Calculated properties

AgP3O8 (#12) by HISS => computed smallest direct gap 6.097 eV
InCu7 (#225) by HSE06 => near-Fermi-level density of states (DOS, window half-width ≈ 0.4 eV) 0.185 states/eV per atom